Simulation summary

formula  space group  functional  total magnetic moment per atom [μB/atom]
Mn3Co3B2  P21  r2SCAN  1.70